First-principles data

Task: estimate the r2SCAN+rVV10 result for free-standing α-Al$_{2}$O$_{3}$ in the corundum structure (R$\bar{3}$c, (01$\bar{1}$2) slab, thickness = 8 cation layers) ((hkl) relative to a 4.8 Å × 4.8 Å × 13.0 Å cell, 2 × 2 in-plane supercell, adsorbate-free, 2 Mg on Al sites with 1 V_O per 97 Å² cell, dopants one cation layer below the surface) (remark: not checked against measurements; includes a move of the O vacancy to the surface).
Answer: mean change on doping in the bond vectors of cation layer 7, counted from the face near the dopants 0.00 Å and mean change on doping in the bond vectors of cation layer 8, counted from the face near the dopants 0.00 Å